crystal	theory	calculated band gap [eV]
half-Heusler NbFeBi	hybrid DFT (HSE06)	1.3